tetragonal FLiO₂ [P4₂/ncm, No. 138]
functional: rev-vdW-DF2
remark: doubtful
computed band gap Eg: 1.13 eV